We ran SCAN on MgNi4S6 in R-3 (-0.5% uniaxial strain along [0001]) and found that its electronic density of states near the Fermi level (within about 0.4 eV) is 0.577 states/eV per atom.

When VNb5N6 in P-6m2 is calculated with WC, the electronic density of states near the Fermi level (within about 0.4 eV) is 0.279 states/eV per atom.

We ran DFT-PBEsol on Ta2NbC3 in P-6m2 (-1% uniaxial strain along [0001]) and found that its electronic density of states near the Fermi level (within about 0.4 eV) is 0.425 states/eV per atom.

When Sn3Si4C5Ge2 in Cm is calculated with SCAN, the electronic density of states near the Fermi level (within about 0.4 eV) is 0.172 states/eV per atom.

We ran DFT-PBE on MnFe2Ni9 in P4/mmm and found that its electronic density of states near the Fermi level (within about 0.4 eV) is 0.809 states/eV per atom, its spin polarization near the Fermi level is -33.32 % and its largest on-site spin moment is 3.122 μ_B.

When CrN in I4/mmm (at 5 GPa) is calculated with DFT-PBEsol (remark: doubtful), the electronic density of states near the Fermi level (within about 0.4 eV) is 0.648 states/eV per atom.

We ran DFT-PBEsol on LaRh3 in R-3m and found that its electronic density of states near the Fermi level (within about 0.4 eV) is 0.941 states/eV per atom.

We ran DFT-PBE on HfZrTi2Re8 in P3m1 and found that its electronic density of states near the Fermi level (within about 0.4 eV) is 1.000 states/eV per atom.

When Ti3Al3C5 in P63/mmc (-1% biaxial strain in the (0001) plane) is calculated with DFT-PBEsol, the electronic density of states near the Fermi level (within about 0.4 eV) is 0.128 states/eV per atom, the E(ε) − E(0) is 3.936 meV per atom and the mean in-plane stress σ∥ (positive = tensile) is -5.490 GPa.

When Pb3SnRu2O9 in P4/mmm (+0.5% biaxial strain in the (110) plane) is calculated with DFT-PBE (remark: doubtful: the average over energy may be far from the value at the Fermi level itself, and can even change the other way), the electronic density of states near the Fermi level (within about 0.4 eV) is 0.354 states/eV per atom and the spin polarization near the Fermi level is -19.27 %.

When NbW in Pm-3m is calculated with AM05, the electronic density of states near the Fermi level (within about 0.4 eV) is 0.677 states/eV per atom.

We ran DFT-PBEsol on NbSnTe4 in P-3m1 (on the lattice of VSnTe4) and found that its electronic density of states near the Fermi level (within about 0.4 eV) is 0.613 states/eV per atom.